Calculated properties

Task: estimate the DFT-r2SCAN result for a neutral missing nickel atom in HfNi4Au in F-43m (simulation box of 24 atoms).
Answer: density of states N(E) averaged over approximately EF ± 0.4 eV 0.768 states/eV per atom

Task: estimate the DFT-HSE06 result for a neutral missing aluminum atom in ordered AlAs0.5Sb0.5 in R-3m (simulation box of 28 atoms).
Answer: density of states N(E) averaged over approximately EF ± 0.4 eV 0.266 states/eV per atom